DFT (r2SCAN) gives a Ga atom (bonded to 4 O; 3.66 Å from the defect) at an O vacancy (charge 0; the missing O was bonded to 2 In and 1 Ga; nearest metals In at 1.4 Å, Ga at 1.7 Å, In at 2.2 Å, Ga at 3.7 Å and Ga at 3.7 Å) in amorphous InGaZnO4 (a-InGaZnO4) (remark: such values missed their lab check; a learned potential made the glass) a ⁷¹Ga C_Q of 10.2 MHz and a quadrupolar asymmetry parameter ηQ of 0.41.